* CuBrI (P-4m2), S substituting for Br, 1 in 8: DFT (PBE) (remark: doubtful: it includes the strain energy of another functional's geometry) energy of substitution 1.46 eV
* Al2PAs (No. 156), Ge_P defect, doped at 1 in 9, biaxially strained by +1.2% in the (0001) plane: PBEsol+D3(BJ) (remark: doubtful: it includes the strain energy of another functional's geometry) energy of substitution 2.12 eV
* Ge5Si3 (No. 8), P_Ge defect (site 3 of 5), 1/20 substitution: SevenNet-l3i5 (machine-learned potential) energy of substitution -0.03 eV
* GaAlAs2 (No. 119), Te_As defect (next to 2 Al and 2 Ga), 1/16 substitution: DFT (PBE) (remark: doubtful: it includes the strain energy of another functional's geometry) energy of substitution 1.00 eV
* Li3Zn (Fm-3m), Bi substituting for Zn, 1 in 8: PBE+D3(BJ) (remark: doubtful: it includes the strain energy of another functional's geometry) energy of substitution -1.65 eV
* Heusler Pd2LiGe, Au_Pd defect, 1/16 substitution: DFT (PBEsol) energy of substitution 0.74 eV
* Si4GeC3 (P-43m), N substituting for Ge, 1 in 4: DFT (PBE) energy of substitution -4.32 eV
* MgZn3O4 (Amm2), Cu substituting for Zn (site 1 of 2), 1 in 12: DFT (PBE) energy of substitution 2.50 eV